r2SCAN+U predicts that CaMn3Ga4O12 (Im-3) has a V/N of 10.0 Å3/atom.